La$_{4}$RhAu$_{2}$In (R$\bar{3}$m) | MACE-MPA-0 (machine-learned potential) | formation energy from the elements: -0.69 eV/atom
MgMnSi (P4/nmm), +1.2% uniaxial strain along [001] | r2SCAN meta-GGA | magnetization M: 0.82 μB/atom
C$_{2}$H$_{5}$N$_{11}$O$_{2}$ (P$\bar{1}$), at a pressure of 3 GPa | HSE06+D3 | d$_{max}$ from N to its first coordination shell: 1.346 angstrom | relative change in volume ΔV/V$_{0}$: -12.35 %
Ca2C (Fm-3m) | r2SCAN meta-GGA | arithmetic mean of the Voigt and Reuss shear moduli: 32.66 GPa | polycrystalline Young's modulus (Hill): 82.38 GPa | C$_{11}$: 153.1 GPa | C$_{12}$: 9.62 GPa | C$_{44}$: 18.07 GPa
TiVO$_{4}$ (I$\bar{4}$m2), in the unit cell of TiNbO$_{4}$ | r2SCAN meta-GGA | magnetization M: 0.17 μB/atom
ordered PtSe$_{0.125}$S$_{0.875}$ (P1), uniaxially strained by +1.6% along [010] | GFN1-xTB (tight binding) | volume: 18.0 A^3/atom
XA-type Fe$_{2}$CoSi | r2SCAN meta-GGA | DOS within ~0.2 eV of E$_{F}$: 0.519 states/eV per atom | mean magnitude of the group velocity on the Fermi surface: 3.848 10⁵ m/s | spin polarisation in the vicinity of the Fermi level: -7.36 % | arithmetic mean of the Voigt and Reuss shear moduli: 111.9 GPa | polycrystalline Young's modulus (Hill): 286.4 GPa | C$_{11}$: 301.1 GPa
YPtSn (F$\bar{4}$3m) | DFT-LDA | DOS within ~0.2 eV of E$_{F}$: 1.108 states/eV per atom | mean magnitude of the group velocity on the Fermi surface: 2.792 10⁵ m/s | arithmetic mean of the Voigt and Reuss shear moduli: 36.37 GPa | polycrystalline Young's modulus (Hill): 98.41 GPa | C$_{11}$: 175.7 GPa | C$_{12}$: 79.25 GPa
C$_{18}$H$_{14}$N$_{2}$O$_{2}$Se$_{2}$ (P2$_{1}$/c) | rVV10 | frequency of the lowest Γ-point optical mode (negative values denote imaginary frequencies): 25.94 cm-1
MgCdHg$_{4}$P$_{4}$ (C2/m) | r2SCAN meta-GGA | formation energy from the elements: 0.13 eV/atom
BrI (Cmcm), -2% biaxial strain in the (001) plane | revPBE0 | theoretical bandgap: 2.99 eV
TeSe (Fm$\bar{3}$m) | r2SCAN meta-GGA | DOS within ~0.2 eV of E$_{F}$: 0.520 states/eV per atom | mean magnitude of the group velocity on the Fermi surface: 16.24 10⁵ m/s | arithmetic mean of the Voigt and Reuss shear moduli: 14.20 GPa | polycrystalline Young's modulus (Hill): 39.67 GPa | total energy with respect to the P1 structure: 158.5 meV atom⁻¹ | Poisson's ratio ν$_{H}$ in the Hill approximation: 0.397
Ba$_{3}$Tl$_{2}$P$_{4}$ (C2/c) | SevenNet-0 (machine-learned potential) (remark: without LO-TO splitting) | maximum zone-center phonon frequency (no LO-TO splitting): 246 cm-1
Hf$_{6}$CrSn$_{2}$ (P$\bar{6}$2m) | GGA-PBEsol (remark: doubtful: two programs disagree under PBEsol) | optical extinction coefficient at a wavelength of 589 nm: 2.942
VCr7 (I4/mmm), at 4 GPa | r2SCAN meta-GGA | cell parameter a: 4.002 angstrom | unit-cell parameter c: 11.34 angstrom | density ρ: 7.585 g/cm^3 | nearest-neighbor distance averaged over all atoms: 2.447 angstrom | minimum first-shell coordination distance d$_{min}$ of V: 2.461 angstrom | d$_{max}$ from V to its first coordination shell: 2.461 angstrom
LaYMgAl (P4mm) | AM05 (remark: doubtful: it includes the strain energy of another functional's geometry) | formation energy from the elements: -0.24 eV/atom